Simulation summary

[CCSD(T)//PBE0-D3(BJ)] the gas-phase reaction In(NEt2)3 + HF → InF(NEt2)2 + HNEt2 (remark: not checked against measurements): enthalpy of reaction at 298 K = -57.9 kJ/mol
[transition-state theory on rev-vdW-DF2//r2SCAN+rVV10] Si0.75Ge0.25(001) 2×1 surface with spectator H adatoms away from the reaction site, reaction SiHCl3(g) → SiHCl2* + Cl* (dissociative adsorption) at the two atoms of one dimer (bare Si and bare Si), 2.41 nm² cell (remark: r2SCAN+rVV10 missed its lab check on barriers; one random arrangement of the alloy): base-10 logarithm of the rate constant (s⁻¹) at 800 °C, with the adsorbed state as the initial state = 10.9, base-10 logarithm of the rate constant (s⁻¹) at 1000 °C, with the adsorbed state as the initial state = 11.0